Calculated properties

Formula  Space group  Theory  Volume [Å^3/atom]
SnSi₂CGe₂  I4̄m2  DFT (PBEsol)  18.8
Cs₄BaBr₆  R3̄c  DFT (PBE)  47.6